DFT results

B3 hafnium mononitride
functional: PET-OMAD-S (machine-learned potential)
energy difference ΔE vs. the rock salt (B1) structure: 334.0 meV atom⁻¹

germanium monotelluride (P6_3/mmc)
functional: optB88-vdW
energy difference ΔE vs. the rock salt (B1) structure: 55.11 meV atom⁻¹

LuS (P63mc)
functional: revPBE
remark: doubtful: it includes the strain energy of another functional's geometry
energy difference ΔE vs. the rock salt (B1) structure: 415.7 meV atom⁻¹

germanium monosulfide (F-43m)
functional: vdW-DF-C09
energy difference ΔE vs. the rock salt (B1) structure: 413.6 meV atom⁻¹

NaCl (P63/mmc)
functional: DFT (r2SCAN)
remark: doubtful: it includes the strain energy of another functional's geometry
energy difference ΔE vs. the rock salt (B1) structure: 66.11 meV atom⁻¹

wurtzite MgO (P63mc)
functional: DFT (PBE)
energy difference ΔE vs. the rock salt (B1) structure: 69.85 meV atom⁻¹

rock-salt silver(I) chloride (Fm-3m), P21/m symmetry prior to optimization
functional: SevenNet-l3i5 (machine-learned potential)
energy difference ΔE vs. the rock salt (B1) structure: 0.00 meV atom⁻¹

germanium monoselenide (P6_3/mmc)
functional: DFT (r2SCAN)
remark: doubtful: it includes the strain energy of another functional's geometry
energy difference ΔE vs. the rock salt (B1) structure: 82.96 meV atom⁻¹